First-principles data

Q: What does r²SCAN give for Ca4Sb6O19 (#197)?
A: The B/G is 2.26, the longitudinal sound velocity vL is 5.92 km s⁻¹, the transverse acoustic velocity is 3.13 km s⁻¹, the mean acoustic wave velocity is 3.49 km s⁻¹, the θD is 436 K and the κph,min is 1.2 W m-1 K-1.

Q: What does r²SCAN give for BaPt2InSn (#11)?
A: The electric field gradient (EFG) Vzz at barium nuclei is 3.37 ×10²¹ V/m², the EFG asymmetry parameter η at the Ba site is 0.67, the unsigned quadrupole coupling constant (QCC) of Ba is 19.3 MHz, the position of the highest-frequency peak in the barium NQR spectrum is 10.3 MHz, the electric field gradient (EFG) Vzz at indium nuclei is 2.04 ×10²¹ V/m² and the EFG asymmetry parameter η at the In site is 0.34.

Task: estimate the r2SCAN shifted to the HSE06 gap result for Ba7In2Se6F8 (#12).
Answer: RI (long-wavelength limit) 2.12, high-frequency dielectric constant 4.47, refractive index at a wavelength of 589 nm 2.28, optical birefringence (λ → ∞) 0.041, birefringence at 589 nm 0.101 and E_onset (direct absorption, α = 1/μm) 2.22 eV

Task: estimate the r2SCAN+U result for Co2CrO5 (#15).
Answer: mean atoms-in-molecules (AIM) basin volume for Co 7.1 Å3, mean atoms-in-molecules (AIM) basin volume for Cr 6.9 Å3 and mean atoms-in-molecules (AIM) basin volume for O 10.3 Å3